Simulation summary

Formula; Space group; Case; Method; Result
half-Heusler TiIrAs; -; -1% isotropic strain within the (001) plane; LDA; "strain-induced change in total energy 2.584 meV atom⁻¹; average in-plane stress (σxx + σyy)/2 (tensile > 0) -2.239 GPa"
ordered ZnS₀.₅Se₀.₅; R3m, #160; +1% isotropic strain within the (0001) plane; r2SCAN-L; "strain-induced change in total energy 1.654 meV atom⁻¹; average in-plane stress (σxx + σyy)/2 (tensile > 0) 1.260 GPa"
Li₂O (lithia); P4₂/mnm, #136; under uniaxial strain of -0.75% in the [100] direction; rigid-ion Morse (force field); "strain-induced change in total energy 0.047 meV atom⁻¹; axial stress under uniaxial loading (tensile positive) -0.215 GPa"
Ga2S2Se; Cc; -2% biaxial strain in the (001) plane; Hartree-Fock; "strain-induced change in total energy 4.220 meV atom⁻¹; average in-plane stress (σxx + σyy)/2 (tensile > 0) -1.382 GPa"
chalcopyrite AgAlSe2; I-42d; +2% uniaxial strain along [001], other dimensions held; GGA-PBEsol; "strain-induced change in total energy 2.158 meV atom⁻¹; axial stress under uniaxial loading (tensile positive) 1.428 GPa"
SnPtS₃Se; Cm, #8; under uniaxial strain of +3% in the [001] direction; rVV10; "strain-induced change in total energy 6.803 meV atom⁻¹; axial stress under uniaxial loading (tensile positive) 3.266 GPa"
γ-GaSe; R3m; +2% uniaxial strain along [1-100]; LDA; "strain-induced change in total energy 2.506 meV atom⁻¹; axial stress under uniaxial loading (tensile positive) 1.775 GPa"
SnPb₄SeTe₄; C2/m, #12; +2% [001] uniaxial strain, lateral dimensions fixed; SG4; "strain-induced change in total energy 2.548 meV atom⁻¹; axial stress under uniaxial loading (tensile positive) 1.300 GPa"
ordered Ge₀.₃Si₀.₇; R3m, #160; +0.75% isotropic strain within the (0001) plane; GFN1-xTB (tight binding); "strain-induced change in total energy 1.307 meV atom⁻¹; average in-plane stress (σxx + σyy)/2 (tensile > 0) 1.235 GPa"
Ba₄BiAsO₈; Cmmm, #65; under uniaxial strain of -1.5% in the [100] direction; MACE-MPA-0 (machine-learned potential); "strain-induced change in total energy 1.273 meV atom⁻¹; axial stress under uniaxial loading (tensile positive) -1.595 GPa"
Al4N3P; Pm; +3% biaxial strain in the (001) plane, other dimensions held; TPSS; "strain-induced change in total energy 23.52 meV atom⁻¹; average in-plane stress (σxx + σyy)/2 (tensile > 0) 9.519 GPa"
ordered In₀.₅Ga₀.₅S; P2₁/m, #11; +2.4% (010) biaxial strain, out-of-plane dimension fixed; LDA; "strain-induced change in total energy 4.072 meV atom⁻¹; average in-plane stress (σxx + σyy)/2 (tensile > 0) 1.125 GPa"